Computed values

When the Y–Zr complex (Y_Hf–Zr_Hf) in m-HfO₂ (charge +1, spin 1, about C1 symmetry, nucleus: Zr with 7 O at 2.00 to 2.27 Å, part of the defect, 3.65 Å from the atom with the most spin) is calculated with HSE06 hybrid DFT (remark: the sign means little, as η is near 1), the CQ(⁹¹Zr) is -27.6 MHz and the asymmetry parameter η is 0.97.
When Ti at the Mg position (Ti_Mg) in rock-salt MgO (total magnetic moment 0 μB for q = +2 and 1 μB for q = +1) is calculated with DD-r2SCAN (remark: the carrier changes its orbital on the way; from an extrapolated curve; such barriers missed their lab check, and real ones can be far lower), the classical thermal barrier for electron capture from the 1D configuration-coordinate model, starting charge state +2 is 2.22 eV.
When the reaction Ni(CH2CHCH2)(Cp)* → Ni(CH2CHCH)(Cp)* + H* on Al/Ni-terminated NiAl(110) precovered with 22.4 Ni per nm² (slab area 0.94 × 10⁻¹⁴ cm² per cell) is calculated with RPBE//rev-vdW-DF2 (remark: the surface itself rearranges; may include the slab's own magnetism; the program warned about an electronic state; an adsorbate's ring lies on the surface, and has nearly left its metal; an adsorbed state may be short-lived; the layer rearranges into a higher form than its reference, and a lower one may exist; only an estimate, as no saddle converged), the Ea from the adsorbed reactant is 0.74 eV.
When S at the O position (S_O) in tetragonal rutile SnO₂ (total magnetic moment 1 μB for q = +1 and 0 μB for q = 0) is calculated with HSE06 + one-dimensional multiphonon theory (remark: one charge is never the lowest (negative U); such values missed their lab check badly, and real capture can be far faster), the hole trapping cross-section at 300 K, direct multiphonon mechanism, trap charge 0 before capture is 2e-14 cm², the hole trapping cross-section at 150 K, direct multiphonon mechanism, trap charge 0 before capture is 2.4e-14 cm², the hole trapping cross-section at 450 K, direct multiphonon mechanism, trap charge 0 before capture is 1.7e-14 cm², the Cp (300 K, direct multiphonon capture, defect charge q = 0 before capture) is 1.9e-07 cm³/s and the Ea(σp) near 300 K, q = 0 before capture is -0.01 eV.
When substitutional W on the Ru site of the Σ9(221)[11̄0] symmetric tilt grain boundary in CsCl-type RuAl (areal solute density 3.75 atoms/nm²) is calculated with PBEsol + Landauer transport (remark: the same calculation in r2SCAN missed its lab check on pure metals' clean boundaries; may not be converged), the added area-specific resistance vs. the undoped boundary is 0.855 fΩ m², the specific resistance is 1.67 fΩ m², the mean probability of electron backscattering at the interface is 69.8 % and the area-normalized Landauer conductance is 0.4168 ×10¹⁵ S/m².
We ran r2SCAN meta-GGA on an In atom (bonded to 5 O; 3.93 Å from the defect) at an O vacancy with one H 4.2 Å away (charge -1; as H on metal; the missing O was bonded to 1 In and 3 Zn; the metals nearest to the vacant site are Ga at 1.5 Å, In at 1.8 Å, Zn at 2.5 Å, Zn at 2.6 Å and Zn at 3.3 Å) in non-crystalline In–Ga–Zn oxide with [In]:[Ga]:[Zn] = 1:1:4 (remark: not checked against measurements; a learned potential made the glass; metals trap two of the electrons, and in HSE06 such forms are almost never as stable as charge +1; without the cell's charged background, about 0.2 eV higher per unit of positive charge; with the core hole its sign may differ) and found that its initial-state chemical shift of the In 1s binding energy from its mean in the defect-free film is -0.11 eV and its In 1s binding energy shift in the initial-state approximation, relative to the same atom without the defect is -0.18 eV.
We ran rev-vdW-DF2//r2SCAN+rVV10 on the reaction O-Co(C5H5)* + iPrOH → O-Co(OiPr)* + CpH (co-reactant's ligand exchange; following O-H* + CoCp2 → O-Co(C5H5)* + CpH; the grafted Co is bonded to one O and one OH of the surface) on α-cristobalite SiO2(101) with 4.9 single silanols per nm² (1.63 nm² cell) (remark: not checked against measurements; a second program differs on some of this step's energies; the reference surface isn't in its lowest form; the reference surface relaxed to a lower form) and found that its E(separated products) − E(separated reactants) is 0.45 eV, its energy of the adsorbed products relative to the separated reactants, before desorption is -0.38 eV and its desorption energy E_des (gaseous product) is 0.82 eV.
We ran HSE06 hybrid DFT on the Cd–Ge complex (Cd_Ga–Ge_Ga) in wurtzite GaN (most favourable atomic arrangement for each defect charge) (remark: not checked against measurements) and found that its charge-state transition level (0/+1) referenced to the VBM is 0.15 eV, its pressure dependence of the (+1/0) level above EV, d(ET − EV)/dP is -3 meV/GPa and its pressure coefficient of EC − ε(+1/0) is 42 meV/GPa.
We ran HSE06 on r2SCAN geometries on a Ga atom (bonded to 5 O; 3.66 Å from the defect) at an O vacancy (charge +2; the missing O was bonded to 3 Ga; nearest metals Ga at 1.6 Å, Ga at 2.1 Å, Ga at 2.2 Å, Ga at 3.1 Å and Ga at 3.3 Å) in am-Ga₂O₃ (remark: such values missed their lab check; a learned potential made the glass; includes a lasting rearrangement of the glass) and found that its ⁷¹Ga quadrupole coupling constant (C_Q) is 5.7 MHz.
When SiH2Cl2 adsorbed on bare WC(0001), ending in W (coverage 1.14 per nm², intact) is calculated with vdW-DF2 (remark: at best metastable, as a reacted form is lower in r2SCAN+rVV10), the shortest Si-W bond length between adsorbate and surface is 2.57 angstrom.
When an O atom (neighbours Zn at 1.91 Å (which has 4 O), In at 2.11 Å (5 O), In at 2.15 Å (3 O); 3.48 Å from the defect) at an O vacancy with one H 4.0 Å away (charge -1; as H on metal; the missing O was bonded to 2 In and 1 Ga; the metals nearest to the vacant site are Zn at 1.7 Å, In at 2.0 Å, In at 2.5 Å, Zn at 3.0 Å and Ga at 3.5 Å) in amorphous InGaZnO4 (cooled at 270 K/ps) is calculated with r2SCAN meta-GGA (remark: such values missed their lab check; a learned potential made the glass; it may ionize in a larger cell; metals trap two of the electrons, and in HSE06 such forms are almost never as stable as charge +1), the NQCC C_Q for ¹⁷O is 5.11 MHz and the electric field gradient asymmetry parameter is 0.44.
We ran r2SCAN with HSE06 band edges + a polaron self-interaction correction on K at the Dy position (K_Dy) in dysprosium oxide (Dy₂O₃) (space group Ia3̄) (site 8a, first coordination shell 6 × O, average site–O distance 2.28 Å) and found that its zero-phonon line for electron capture in charge state -1 is 3.99 eV, its Franck–Condon shift for electron capture at charge -1 is 1.04 eV, its mean phonon energy ħω for electron capture at q = -1 is 45 meV, its lower bound on the Huang–Rhys factor S for electron capture in charge state -1 is 22.9, its classical NMP barrier (e⁻ capture, initial charge state -1) is 2.10 eV and its luminescence band width at 300 K for capture of an electron by the defect with charge -1 is 0.61 eV.
When the Cl–Zr complex (Cl_O–Zr_Al) in α-Al₂O₃ (charge 0, spin 1, about C1 symmetry, nucleus: Cl with 3 Al at 2.11 to 2.26 Å and 1 Zr at 2.35 Å, part of the defect, 2.35 Å from the atom with the most spin) is calculated with DD-PBE0 on HSE06 geometries (remark: the ground state is unsure; the isotropic part lacks core polarization), the isotropic hyperfine parameter A_iso of chlorine-35 is -5.53 MHz and the b(³⁵Cl) (with A∥ = a + 2b) is 1.44 MHz.
When the etch step (*Si)3Si(OCH3) + H2O(g) → (*Si)2Si(OCH3)(OH) + *SiH (H2O breaking the Si-Si back bond) on Si(111), with one H on each top Si atom (1.15 nm² cell) is calculated with transition-state theory on HSE06-D3(BJ)//r2SCAN+rVV10 with a ωB97M-V cluster correction (remark: r2SCAN+rVV10 missed its lab check on barriers), the log10 of the rate of passage through the TS in s⁻¹ per free site from the gas-phase reactant at 1 Torr and 25 °C is -26.3, the log10 of the rate of passage through the TS in s⁻¹ per free site from the gas-phase reactant at 1 Torr and 250 °C is -14.0, the log10 of the rate of passage through the TS in s⁻¹ per free site from the gas-phase reactant at 1 Torr and 600 °C is -7.3, the decadic logarithm of the barrier-crossing rate constant in s⁻¹ from the adsorbed state at 25 °C is -20.8 and the decadic logarithm of the barrier-crossing rate constant in s⁻¹ from the adsorbed state at 250 °C is -7.1.
We ran r2SCAN on r2SCAN+rVV10 geometries on a Ti atom (in Cl2Ti; bonded to 2 Cl, and to 4 O of the surface) of the adsorbed product of the step TiCl3* → TiCl2* + Cl* (earlier: TiCl4 dissociates at its bond to Cl) on clean wz-ZnO(101̄0) surface (adsorbate coverage of 0.75 per nm²) (remark: the product may have lower forms) and found that its ground-state partial charge on Ti from Bader analysis is 2.23 e.
We ran optB86b-vdW on a bilayer of GaSe-type GaInTe2 (Te-Ga-In-Te from the bottom) in AbbA AccA stacking (atomic planes listed from the bottom, A/B/C for anions and a/b/c for cations) (remark: not checked against measurements) and found that its ΔV (top vacuum − bottom vacuum) is -149.5 mV.